First-principles data

Within HSE06, Ge substituting for Si (site 5 of 5) in HfCo2NiSi5 (space group P3m1) (1 in 20) is found to have a substitution energy E_sub of 0.5 eV. A P-on-S substitution (P(S)) (site 4 of 4) in Sn₃ZrS₈ (space group P3̄m1, #164) (substitution level 1/24) was studied in rev-vdW-DF2, where its cell spin magnetic moment equals 1 μB and its maximum atom-resolved spin moment equals 0.231 μB. A neutral Nb vacancy (site 4 of 5) in Nb12Pd3In (space group Pmmm) (32-atom cell) was studied in r2SCAN, where its DOS near E_F (about ±0.4 eV) equals 0.999 states/eV per atom. Ge₄Se₇O (space group P1, #1) was studied in LAK (remark: doubtful: it includes the strain energy of another functional's geometry), where its alloy formation enthalpy from the P41212 parent compounds GeO₂ and GeSe₂ equals 41.49 meV per atom. Within PBEsol, Mg substituting for Co (12-fold site) in Co4N (space group Pm-3m) (12.5% Mg) is found to have an a of 3.702 Å, an avg. dopant–NN distance (12 neighbors) of 2.618 Å and a relative change in volume per atom of 2.656 %. Within r²SCAN+D3(BJ)-ATM, a Sb-on-Sn substitution (Sb(Sn)) (site 3 of 3) in Sn₃TiS₆Se₂ (space group P3m1, #156) (substitution level 1/12) (remark: doubtful: the moment doesn't fit the electron count, so bands are partly filled on this k-mesh) is found to have a cell spin magnetic moment of 0.778 μB and a maximum atom-resolved spin moment of 0.106 μB. Within PBEsol, a Pb-on-Ti substitution (Pb(Ti)) in CoTi (space group Pm3̄m, #221) (substitution level 1/16) is found to have a DOS near E_F (about ±0.4 eV) of 1.100 states/eV per atom, an electron spin polarization in an energy window around E_F of 9.41 % and a maximum atom-resolved spin moment of 0.862 μB. A nanosheet of TaNaBr₆ (space group C2/m, #12) (2-layer stack) was studied in rVV10, where its conduction band minimum below the vacuum level equals 5.1 eV. The (11-20) surface of Ba2Pd6SiAs (space group R-3m) (10.0 Å film) was studied in r2SCAN, where its mean NN distance equals 2.573 Å, its slab thickness between the outermost nuclei equals 9.235 Å and its smallest interatomic separation equals 2.374 Å. Within PBEsol, an Os-on-Fe substitution (Os(Fe)) in Ga₃Co₄Fe (space group P4/mmm, #123) (substitution level 1/4) (remark: doubtful) is found to have a substitution energy E_sub of 1.3 eV. InHgTlBrCl₅ (space group P1, #1) was studied in r2SCAN, where its calculated band gap equals 2.9 eV. AgI (space group P6₃mc, #186) was studied in r²SCAN+D3(BJ), where its a equals 4.458 Å and its cell parameter along the c axis equals 14.87 Å. Within HSE06, Rh₂La(101̄0) surface (space group P6₃/mmc, #194) (film thickness 4.6 Å) is found to have a work function φ of 2.5 eV. A neutral Cd interstitial in Cs2Cd2SPo2 (space group C2/m) (28-atom cell, from the pure elements) was studied in PET-MAD-S 1.6 (machine-learned potential), where its E_form equals 1.3 eV. Pb₄SSe₂Te (space group P2/m, #10) was studied in HSE06, where its calculated width of the largest electronic gap close to E_F equals 0.633 eV and its calculated energy gap between occupied and unoccupied states equals 0.633 eV. Neutral antisite Ga on the P sublattice (Ga(P)) (next to 4 Al) in Al₄GaIn₂P₇ (space group Imm2, #44) (28-atom cell, μ_i = μ_i(pure element)) was studied in PBEsol (remark: doubtful), where its E_form equals 3.4 eV. TaN(110) surface (space group I4₁md, #109) (film thickness 13.3 Å) was studied in r2SCAN, where its conduction band minimum below the vacuum level equals 2.6 eV. A neutral Sn vacancy in AuCu4Sn (space group F-43m) (24-atom cell, from the pure elements) was studied in r2SCAN (remark: doubtful), where its E_form equals 1.1 eV. A Ga-on-Ge substitution (Ga(Ge)) (site 3 of 3) in Ca₅Ge₃O (space group Fmmm, #69) (substitution level 1/12) was studied in LDA (remark: doubtful: it includes the strain energy of another functional's geometry), where its substitution energy E_sub equals 0.4 eV. An Ag-on-Rh substitution (Ag(Rh)) (6-fold site) in Rh₇Yb₄Sb₆ (space group Im3̄m, #229) (substitution level 1/14) was studied in PBEsol, where its DOS near E_F (about ±0.4 eV) equals 4.006 states/eV per atom. Within HISS, Pd4AuIn (space group C2/m) is found to have a calculated band gap of 0.0 eV. A neutral Al vacancy defect (Vac(Al)) (12-fold site) in Al₅CoSc (space group P4/mmm, #123) (28-atom supercell) was studied in PBEsol, where its DOS near E_F (about ±0.4 eV) equals 0.387 states/eV per atom. CrKO₂ (space group P6₃/mmc, #194) was studied in PBEsol+DMFT (remark: not the ground state), where its maximum PM-phase persistent d-shell moment equals 2.943 μB and its max. d-shell μ_inst equals 3.078 μB. mitrofanovite Pt₃Te₄ was studied in r²SCAN+SOC, where its DOS near E_F (about ±0.4 eV) equals 0.330 states/eV per atom. Within PBEsol, InAg₅Au₆(001) surface (space group Immm, #71) (film thickness 18.2 Å) is found to have a work function φ of 4.7 eV. A (110) slab of InPd₈ (~12 Å thick ({100} of the parent cubic lattice), outermost Pd replaced by Cu) was studied in r2SCAN, where its DOS near E_F (about ±0.2 eV) equals 0.516 states/eV per atom. Within r2SCAN, Al₃Ga₃InSb₇ (space group P1, #1) is found to have an a of 4.394 Å, a b-axis length of 6.201 Å and a cell parameter along the c axis of 15.85 Å. ordered Sr₀.₂₅Ca₀.₇₅O (space group Pm3̄m, #221) was studied in rMS-RPBEl, where its calculated width of the largest electronic gap close to E_F equals 3.791 eV and its calculated energy gap between occupied and unoccupied states equals 3.791 eV. ordered K₀.₄Li₀.₆Br(010) surface (space group C2/m, #12) (film thickness 8.4 Å) was studied in r²SCAN+D4, where its conduction band minimum below the vacuum level equals 1.5 eV. Within LDA, Ga₂NAs (space group Pm, #6) is found to have a DOS near E_F (about ±0.4 eV) of 0.099 states/eV per atom. A (112̄0) slab of Al₂Pt₄YMg (slab thickness of about 9 Å, indexed in the ordered cell, Mg atoms nearest the surface replaced with Cd) was studied in r2SCAN, where its work function φ equals 4.4 eV. Within PBEsol, neutral interstitial C (Cᵢ) in Ga₂NiRhSr (space group I4̄m2, #119) (25-atom cell, μ_i = μ_i(pure element)) is found to have an E_form of 2.1 eV.